Computed values

When the tetragonal GaZn$_{2}$CuSe$_{4}$ (103) surface in I$\bar{4}$, #82 is calculated with DFT (r2SCAN), the surface energy is 0.53 J/m2.

When monoclinic BeNi$_{4}$Si in C2/m, #12 is calculated with DFT (r2SCAN), the magnetization M is 0.00 μB per atom.

We ran DFT (r2SCAN) on laurite (ruthenium disulfide) and found that its formation energy is -0.70 eV per atom. Measurements on it find a formation enthalpy of -47.7 kcal/mol, or -0.689 eV/atom (laurite).

We ran r²SCAN+rVV10 on TmAgTe2 in P3m1 and found that its crystallographic density D$_{x}$ is 7.23 g/cm3 and its decomposition energy ΔE$_{d}$ (compound minus competing phases) is 38 meV atom⁻¹. In the lab, it shows a density of 7.93 g/cm³ (trigonal, CuScS2 type, X-ray).

When the tetragonal Sn$_{4}$S$_{5}$ (110) surface in I4/m, #87 is calculated with DFT (r2SCAN), the work function is 4.88 eV.

We ran Meep, on r²SCAN on tetragonal HfGeTe in P4/nmm, #129 and found that its wire-grid polarizer extinction ratio at 365 nm is 28.4 dB and its WGP transmittance at 365 nm is 66 %.

We ran r²SCAN+U on the tetragonal nickel dichromate (110) surface in I4$_{1}$/a, #88 (remark: perhaps lowered by a distortion) and found that its surface energy is 0.22 J/m2.

We ran DFT (r2SCAN) on monoclinic PdFeS in P2$_{1}$/m, #11 and found that its largest site-resolved magnetic moment is 2.88 μB, its magnetic polarization J is 0.00 T, its absolute spin polarisation at the Fermi level is 0.00 % and its energetic preference for ferromagnetism over the lowest-lying alternative ordering is -91 meV per magnetic atom.

We ran DFT (r2SCAN) on the tetragonal Ag$_{2}$Na$_{4}$O (110) surface in I4/mmm, #139 and found that its surface energy is 0.30 J/m2.

We ran DFT (r2SCAN) on rhombohedral Ta$_{2}$AgNaO$_{6}$ in R3, #146 and found that its calculated band gap is 2.55 eV.

When AgMn2InSe4 in I-4 is calculated with hybrid DFT (HSE06), the calculated band gap is 1.86 eV.

We ran PBE0 on O2F2 in C2 and found that its formation energy is 0.07 eV per atom.

When hexagonal Ga$_{2}$Mg$_{3}$Sc$_{2}$B$_{8}$ in P$\bar{6}$m2, #187 is calculated with DFT (r2SCAN), the crystallographic density D$_{x}$ is 3.68 g/cm3, the energy of cohesion is 4.88 eV per atom and the electronic density of states at the Fermi level N(E$_{F}$) is 0.281 per eV per atom.

We ran DFT (r2SCAN) on Y4CN in Imma and found that its crystallographic density D$_{x}$ is 4.83 g/cm3, its decomposition energy ΔE$_{d}$ (compound minus competing phases) is 40 meV atom⁻¹, its energy of cohesion is 5.64 eV per atom and its electronic density of states at the Fermi level N(E$_{F}$) is 0.58 per eV per atom.

When hexagonal niobium monosulfide in P$\bar{6}$m2, #187 is calculated with DFT (r2SCAN), the current spin polarisation (positive for majority spin) is 0.00 %, the smallest principal value of the plasma frequency tensor is 5.50 eV, the largest plasma energy ħω_p along any direction is 7.13 eV, the resistivity × mean free path (ρλ) is 8.2 10⁻¹⁶ Ω m², the ρ$_{0λ}$ along the optimal transport axis is 6.3 10⁻¹⁶ Ω m² and the ρ × λ (worst-case axis) is 9.7 10⁻¹⁶ Ω m².

When orthorhombic BaB$_{2}$C$_{16}$ in Cmmm, #65 is calculated with DFT (r2SCAN), the V/N is 13.8 Å³ per atom.

We ran DFT (r2SCAN) on Zr7Cu10 in Cmce and found that its V/N is 16.1 Å³ per atom.

When monoclinic AlCoBe$_{2}$Lu$_{2}$O$_{8}$ in P2$_{1}$/c, #14 is calculated with DFT (r2SCAN), the magnetization M is 0.00 μB per atom.

When orthorhombic indium nitride in Pnma, #62 is calculated with Meep, on r²SCAN, the wire-grid polarizer extinction ratio at 193 nm is 30.0 dB and the WGP transmittance at 193 nm is 29 %.

When the (201) surface of CsMgBi in P213 is calculated with DFT (r2SCAN), the surface energy is 0.30 J/m2.

When trigonal Ir$_{3}$Rh$_{2}$AgAs$_{4}$Te$_{8}$ in P$\bar{3}$, #147 is calculated with r²SCAN+rVV10, the incompressibility is 118 GPa.

When the tetragonal In$_{4}$AsP$_{3}$ (110) surface in I$\bar{4}$2m, #121 is calculated with r²SCAN+rVV10, the surface energy is 0.81 J/m2.

When rhombohedral WIrO$_{6}$ in R$\bar{3}$, #148 is calculated with r²SCAN+U, the crystallographic density D$_{x}$ is 7.58 g/cm3, the decomposition energy ΔE$_{d}$ (compound minus competing phases) is 97 meV atom⁻¹ and the electronic density of states at the Fermi level N(E$_{F}$) is 0.14 per eV per atom.

When tetragonal GaNb$_{2}$Ti in P4$_{2}$/mmc, #131 is calculated with a learned potential, harmonic, on a structure that the potential relaxed and DFT didn't, the minimum optical mode frequency at Γ from a machine-learning force field (MLFF, imaginary modes negative) is -30 1/cm, the MLIP highest zone-center phonon frequency without the non-analytical correction is 314 1/cm, the lowest cell-doubling zone-boundary phonon frequency (MLIP, imaginary modes shown as negative) is -45 1/cm, the largest imaginary phonon frequency from a machine-learning potential (given as negative, 0 if none) is -45 1/cm and the maximum phonon frequency (machine-learning potential) is 314 1/cm.